Calculated properties

According to r2SCAN+rVV10 with HSE06 band edges, LuS (100) on top of CaTiO$_3$ (010) (remark: this method failed a lab check: a barrier's change between two metals on one substrate) has an electron Schottky barrier of 0.16 eV and a hole Schottky barrier of 3.77 eV.
At the r2SCAN+rVV10 level, a film of PdSb$_2$ (100) on BaS (100) (remark: this method failed a lab check: work of separation) shows a W$_{sep}$ of 0.61 J m⁻².
According to r2SCAN+rVV10, a film of CaGe$_2$O$_5$ (010) on BiOBr (001) has a W$_{sep}$ of 0.38 J m⁻², a shortest film–substrate distance of 2.34 Å and an interface dipole potential of -0.67 eV.
At the r2SCAN+rVV10 level, P-31m SrSb2O6(10-11) on I-42d ZnSnSb2(110) shows a W$_{sep}$ of 0.88 J m⁻², a shortest film–substrate distance of 1.90 Å and an interface dipole potential of 0.46 eV.
According to r²SCAN, HfB$_2$ on top of GaSb (110) has an energy per unit interface area of 2.05 J m⁻².
At the r2SCAN+rVV10 level, a film of Ni$_3$P (110) on RbHoS$_2$ (10$\bar{1}$4) shows a shortest film–substrate distance of 2.24 Å and an interface dipole potential of 1.68 eV.
According to HSE06, Ga$_2$AsP (100) [zincblende (110)] on ZnSnP$_2$ (110) (remark: not checked against measurements) has a valence-band offset (film minus the substrate) of 0.14 eV and a conduction-band offset (film minus the substrate) of 0.18 eV.
At the r2SCAN+rVV10 with HSE06 band edges level, LaZn$_5$ (10$\bar{1}$0) on top of AlInP$_2$ (112) [zincblende (110)] (remark: this method failed a lab check: a barrier's change between two metals on one substrate) shows an electron Schottky barrier of 0.96 eV and a hole Schottky barrier of 1.23 eV.
At the r²SCAN level, interfacial O interstitial in the C49-TiSi$_2$(131)/Si(111) contact (1.3×10¹⁴ cm⁻²) (remark: another sort of site lies lower; an idealized interface; this method failed its lab check) shows a ΔE (main interface site → interstitial site in Si interior) of 0.67 eV, an energy at an interstitial site in the interface with respect to the main interfacial site of 0.00 eV, an energy cost of moving the impurity from the main interface site to an interstitial site in bulk C49-TiSi$_2$ of 2.63 eV and an E$_{bulk}$ − E$_{interface}$ for a substitutional dopant on the Si site of C49-TiSi$_2$, with E$_{interface}$ taken at the main interface site of 2.44 eV.
At the r2SCAN with hybrid band edges level, a WSe$_2$ monolayer channel with an a-ZrO$_{1.71}$N$_{0.19}$ dielectric (remark: a learned potential made the glass; this method failed its lab check) shows a conduction-band offset (insulator minus the semiconductor) of 0.784 eV and a valence-band offset (semiconductor minus the insulator) of 2.19 eV.
At the r²SCAN level, RuAl on top of SiGe (110) shows an energy per unit interface area of 0.37 J m⁻².
At the r2SCAN+rVV10 with HSE06 band edges level, a Ru (0001)/zircon-type ZrSiO$_4$ (100) stack shows an electron Schottky barrier of 2.31 eV.
At the r2SCAN+rVV10 level, a film of Ta$_2$Se$_3$ (10$\bar{1}$) on Ta (100) shows a W$_{sep}$ of 2.08 J m⁻², a shortest film–substrate distance of 2.57 Å and an interfacial contact potential of 0.63 eV.
According to r2SCAN+rVV10 with HSE06 band edges, GdInO$_3$ (11$\bar{2}$0) on BaPdS$_2$ (110) (remark: 4f levels left out) has a valence-band offset (film minus the substrate) of -2.05 eV and a conduction-band offset (film minus the substrate) of 0.29 eV.
At the r²SCAN level, Lu$_3$Pd in contact with a-HfO$_2$ (remark: a learned potential made the glass; this method failed a lab check: effective work function on HfO₂) shows an effective work function of the metal on the dielectric of 3.254 eV.
At the HSE06 level, AgAlSe$_2$ (103) on AgInS$_2$ (103), coincidence cell 4 (remark: not checked against measurements) shows a valence-band offset (film minus the substrate) of 0.09 eV and a conduction-band offset (film minus the substrate) of 0.95 eV.
At the r2SCAN+rVV10 with HSE06 band edges level, the MgAl$_2$Se$_4$/GeS vdW heterojunction (remark: this method failed a lab check: barrier for holes) shows a valence-band offset (bottom layer minus the top layer) of -0.088 eV.
At the r2SCAN+rVV10 with HSE06 band edges level, Nb$_2$O$_5$ (111) on Sr$_3$SiO (010) shows a valence-band offset (film minus the substrate) of -3.79 eV and a conduction-band offset (film minus the substrate) of -0.37 eV.
At the r2SCAN+rVV10 level, a film of CdTe (100) on YCuS$_2$ (100) shows a W$_{sep}$ of 0.61 J m⁻², a shortest film–substrate distance of 2.59 Å and an interface dipole potential of 0.65 eV.
At the r2SCAN with HSE06 band edges level, TiAl on top of 4H-SiC (0001) (remark: this method failed its lab check) shows an electron Schottky barrier of 0.97 eV and a hole Schottky barrier of 2.17 eV.
According to r2SCAN+rVV10, a film of AlGa$_3$N$_4$ (010) [wurtzite (11-20)] on AlInP$_2$ (100) [zincblende (110)] has a W$_{sep}$ of 1.55 J m⁻², a shortest film–substrate distance of 1.79 Å and an interface dipole potential of -0.71 eV.
At the r2SCAN+rVV10 level, a Pt$_3$Sn (111)/B-type pentoxide-type Nb$_2$O$_5$ (100) stack shows an interfacial spacing d of 2.13 Å.
At the r2SCAN+rVV10 with HSE06 band edges level, h-BN monolayer on a VTe$_2$ electrode shows an electron Schottky barrier of 3.651 eV and a hole Schottky barrier of 1.969 eV.
At the r2SCAN+rVV10 with HSE06 band edges level, a Ni (001)/β-YF3-type YF$_3$ (001) stack shows an electron Schottky barrier of 4.21 eV.